First-principles data

An O atom (bonded to 2 In and 1 Ga at 1.81 to 2.13 Å) in a-InGaZnO4 cooled at a rate of 3 × 10¹² K/s (defect-free, melt-quenched sample 7) was studied in DFT (r2SCAN) (remark: such values missed their lab check; a learned potential made the glass), where its C_Q(¹⁷O) equals 4.73 MHz and its EFG asymmetry parameter η equals 0.48.